[ωB97M-V/C-PCM//B3LYP-D4] splitting of the SiH-Si surface dimer at its Si-Si bond by OH⁻ dissolved in water, on a nine-atom Si(100) cage with added H termination that models silicon, plus 3 explicit H2O, etchant conc. 1 M, proceeding associatively (remark: this method missed its lab check; the change with temperature is unreliable): log10 of the Eyring rate per bond in s⁻¹ (80 °C, 1 mol/L of etchant) = 4.9
[PBE0-D3(BJ)//ωB97X-D3(BJ)] gaseous HfEt⁻, triplet, anion of: ethylhafnium (remark: the singlet is spin-contaminated, so the true gap is probably about twice this; more diffuse functions might bind the anion more; the ion is at best metastable): electronic energy of the singlet relative to the triplet = 0.09 eV
[transition-state theory on optB88-vdW//r2SCAN+rVV10] amorphous Si3N4 with 4.3 NH2 and 4.3 NH per nm², reaction N-H* + Si2Cl6 → N-Si(SiCl3)Cl2* + HCl, 1.16 nm² cell, gas at 10 Pa (remark: not checked against measurements; its edge-sharing tetrahedra may be unusually reactive; one patch of a glass that a learned potential made; the adsorbed by-product has given its proton to another atom; the slab has a lower form): Arrhenius activation energy of desorption of the gaseous product (250 °C) = 0.67 eV, log10 of the rate constant of desorption of the gaseous product in s⁻¹ (250 °C) = 10.0
[DFT-r2SCAN] +2 charge state of the peroxide created when holes self-trap in amorphous 5:1:6 In-Ga-Zn oxide, on atoms within a few Å of an O site at the top of the valence band, originally bonded to Ga at 1.88 Å, Zn at 2.00 Å, In at 2.15 Å, Zn at 2.17 Å (remark: a learned potential made the glass; not checked against measurements, and a related check on crystals missed; one site in one model; includes a lasting rearrangement of the glass; the holes would rather be in the valence band): transition level below conduction band (+2/0) = 1.12 eV, transition level above valence band (+2/0) = -0.02 eV
[DFT-r2SCAN] Sc in place of Al at the Σ = 3 (112) symmetric tilt grain boundary (tilt axis [1-10]) in L1_2 Al3Sc, one antisite atom per 1.64 nm² (remark: not checked against measurements): segregation energy from a substitutional site in bulk Al3Sc (negative if bound) (most stable site) = -1.89 eV
[r2SCAN+rVV10] OH-covered m-ZrO2(-111) with 4.5 nm⁻² bridge-bonded OH, after one-for-one F-for-OH exchange of 0.8 OH nm⁻², A = 1.33 nm² per surface cell: number of broken back bonds in the cell = 0.0
[DFT-PBEsol] wurtzite-type GaN with yttrium substituted on 8.33% of the cation sites, (0001) epitaxial film, -3% biaxial strain, alloy modeled by one Ga44Y4N48 SQS (remark: not checked against measurements): static permittivity perpendicular to c (at fixed strain) = 10.09, static permittivity along c (at fixed strain) = 11.56
[r2SCAN+rVV10] a shorted capacitor of polar (Pca21) Hf0.5Zr0.5O2 (001) between W(110) electrodes, 8 cation planes thick, ordered alloy, bcc W strained to fit the film, abrupt single-domain model, polarization counted from cubic fluorite, with 1/2 O removed and 1/2 F added for each outermost cation at its top interface, polarized away from the top interface, planes counted from the interface that the polarization points away from (remark: not checked against measurements): out-of-plane polar cation-anion offset in cation plane 2 = 0.31 Å, out-of-plane polar cation-anion offset in cation plane 3 = 0.32 Å, out-of-plane polar cation-anion offset in cation plane 4 = 0.32 Å, out-of-plane polar cation-anion offset in cation plane 5 = 0.32 Å, out-of-plane polar cation-anion offset in cation plane 6 = 0.33 Å, out-of-plane polar cation-anion offset in cation plane 7 = 0.33 Å
[PBEsol on r2SCAN+rVV10 geometries] rock-salt MgO with 4 Ca for Mg in 16 formula units, one quasi-random cell, stress-free, space group P1, pseudocubic axes a ≤ b ≤ c (remark: this method missed its lab check): optical permittivity along a = 3.44, optical permittivity along b = 3.44, optical permittivity along c = 3.47
[HSE06 on r2SCAN geometries] amorphous In-Ga oxide (In:Ga = 1:5), Ga atom (bonded to 4 O at 1.83 to 1.88 Å) (the higher in coupling of 2 such), defect-free, quenched sample 1 (remark: such values missed their lab check; a learned potential made the glass): quadrupole coupling C_Q of ⁷¹Ga = 23.2 MHz
[DFT-r2SCAN] Pd_Ti in a-TiN, sample mean, one value per site (remark: not checked against measurements; a learned potential made the glass; some hops end in hardly any well; sites were chosen for an easy hop of the host's atom): barrier to hop into a neighbouring Ti vacancy = 0.53 eV, activation energy of the vacancy hop relative to Ti's own (barrier difference less binding) = -0.55 eV
[transition-state theory on optB88-vdW//r2SCAN+rVV10] amorphous Al2O3 with 7.2 OH/nm², reaction O-H* + Ru(EtCp)2 → O-Ru(EtCp)* + EtCpH (Ru(EtCp)2 = bis(ethylcyclopentadienyl)ruthenium) at a full inhibitor layer of bis(dimethylamino)dimethylsilane (bound by SiMe2(NMe2)2 + H* → SiC4H12N* + C2H7N; 1.8 per nm²), cell footprint 1.11 nm², gas pressure set to 10 Pa (remark: not checked against measurements; one patch of a glass that a learned potential made; the slab has a lower form; with estimated vibrations): log10 of the net rate per site in s⁻¹, ignoring competing reactions (150 °C) = -30.3, log10 of the net rate per site in s⁻¹, ignoring competing reactions (250 °C) = -25.0, log10 of the net rate per site in s⁻¹, ignoring competing reactions (350 °C) = -21.4